GGA-PBE predicts that In3GaP4 (Cm, no. 8) (+1% biaxial strain in the (100) plane) has a unit-cell parameter a of 15.29 Å, a b-axis length of 4.164 Å, a c lattice constant of 7.221 Å, a ρ of 4.402 g/cm^3, an average nearest-neighbour interatomic distance of 2.496 Å and a shortest In nearest-neighbour distance of 2.547 Å.